formula & symmetry & theory & remark & excess enthalpy over a mechanical mixture of P4/nmm WO$_3$ and P4/nmm MoO$_3$ [meV/atom] \\
\hline
tetragonal WMoO$_6$ & #99 & PET-OMAD-S (machine-learned potential) & doubtful: the cell and its end members may not have kept one structure & 2.872 \\